## tetragonal (P4mm) BaTiO3(001) sandwiched between SrO-terminated SrRuO3(001) electrodes under short-circuit conditions, ferroelectric thickness 13 cation layers, TiO2 terminal planes, cubic perovskite SrRuO3 contacts strained to match the film, ideally abrupt interfaces, one domain
PBEsol on r2SCAN+rVV10 geometries results
remark: the same calculation in HSE06 missed its lab check; a band edge may be pinned at the Fermi level
E_C − E_F at the interface that the polarisation points away from: 0.76 eV
Φ_n (P pointing toward the interface): 0.26 eV
φ_Bp at the interface where P points from the electrode into the film: 1.04 eV
Schottky barrier for holes Φ_Bp (P toward the contact): 1.53 eV

## Ru/o-Hf0.5Zr0.5O2/Ru stack in short circuit ((111)-oriented Pca2_1 film, (0001)-oriented metal), 6 cation planes thick, ordered alloy, at -2% biaxial strain, hcp Ru strained to fit the film, abrupt single-domain model, polarization counted from cubic fluorite
PBEsol on r2SCAN+rVV10 geometries results
remark: the same calculation in HSE06 missed its lab check
E_C − E_F at the interface that the polarisation points away from: 1.54 eV
Φ_n (P pointing toward the interface): 1.75 eV
φ_Bp at the interface where P points from the electrode into the film: 2.52 eV
Schottky barrier for holes Φ_Bp (P toward the contact): 2.32 eV